Simulation summary

Si2C3 in I-4m2 by PET-OMat-S (machine-learned potential) => V/N 10 Å³/atom
Na5F4Br in I4/m by PBEsol => V/N 15 Å³/atom
Ni2Sn in Pmmn by PBEsol => V/N 14 Å³/atom
HfPtNiCu in Pmmm by LDA => V/N 14 Å³/atom
In2BiTe in R-3m by PET-OMat-S (machine-learned potential) => V/N 31 Å³/atom
HfMo2O in Cmmm by PBEsol => V/N 14 Å³/atom
SrPdAs in P63/mmc by PBEsol => V/N 23 Å³/atom
Cl3F in Cmc21, at 8 GPa by HSE06+D3 => V/N 18 Å³/atom